r2SCAN+rVV10//rev-vdW-DF2 gives the reaction CH3C(C)C(C)CH* + O* → CH2C(C)C(C)CH* + OH* on Ru(10-11) (remark: the same calculation in rev-vdW-DF2 missed its lab check; the barrier may be too low, as DFT didn't follow the whole path) an Ea relative to separately adsorbed reactants of 1.34 eV.